Computed values

compound	symmetry	system	method	remark	result
HF-adsorbed rutile TiO2(110) (surface density 1.7 HF nm⁻², no preadsorbed species)	-	reaction HF(g) → HF(surface, split or whole), 1.15 nm² cell	rev-vdW-DF2//r2SCAN+rVV10	not checked against measurements; a rebuilt layer, which a real surface needn't reach; sensitive to the slab's thickness	ΔEr averaged over coverage from 0 to this value -1.48 eV; avg. reaction energy, initial coverage 0.9 nm⁻², final coverage as stated -1.46 eV
orthorhombic NaPd3H2	Cmmm, orthorhombic	r2SCAN structure, axes c < a < b	r2SCAN + Boltzmann transport with a constant mean free path	this method missed its lab check; the mean Hall coefficient's sign depends on the scattering that is assumed; the bands' parts of the mean Hall coefficient nearly cancel, so unequal scattering could change even its sign; so anisotropic that a polycrystal's value can lie far from the mean	low-field Hall coefficient R0 for H ∥ a at T = 295 K 0.179 ×10⁻¹⁰ m³/C; ordinary Hall effect (OHE) coefficient in a weak b-axis magnetic field at 295 K (negative for electrons) 0.352 ×10⁻¹⁰ m³/C; ordinary Hall coefficient R0 in the low-field limit (T = 295 K, H ∥ c, negative for electrons) 0.179 ×10⁻¹⁰ m³/C; orientationally averaged weak-field ordinary Hall coefficient at 295 K 0.237 ×10⁻¹⁰ m³/C
amorphous SiO2 with 4.1 OH per nm²	-	reaction C8H11O3Si* + H* → C8H12O3Si at a full inhibitor layer of trimethoxy(phenyl)silane (bound by SiPh(OMe)3 + H* → SiC8H11O2* + CH4O; 2.1 per nm²), 1.45 nm² cell	transition-state theory on r2SCAN+rVV10	this method missed its lab check on layers' densities and losses; one patch of a glass that a learned potential made; the reference surface relaxed to a lower form; the slab has a lower form; with estimated vibrations	base-10 logarithm of the per-site net rate in s⁻¹ at 150 °C, assuming no competing reactions -14.0; base-10 logarithm of the per-site net rate in s⁻¹ at 250 °C, assuming no competing reactions -7.7; base-10 logarithm of the per-site net rate in s⁻¹ at 350 °C, assuming no competing reactions -3.4; base-10 logarithm of the per-site net rate in s⁻¹ at 450 °C, assuming no competing reactions -0.4
Ti	P63/mmc	interstitial C, most stable site, C next to 6 Ti	r²SCAN	-	net Bader charge of carbon -2.19 e; QTAIM atomic basin volume of C 13.1 Å^3